First-principles data

| Formula | Space group | Case | Functional | Result |
|---|---|---|---|---|
| intermetallic Sr$_{2}$Cu | #140 | Mn at the Cu position, site fraction 1/8 | r2SCAN+rVV10 | D(E) averaged from about 0.4 eV below to about 0.4 eV above E$_{F}$ 0.799 states/eV per atom; spin polarization near the Fermi level -4.50 %; total spin magnetic moment of the cell 4.802 μB; highest spin moment of any atom 4.370 μB |
| rock-salt NbC | Fm-3m | - | mBEEF | D(E) averaged from about 0.4 eV below to about 0.4 eV above E$_{F}$ 0.358 states/eV per atom |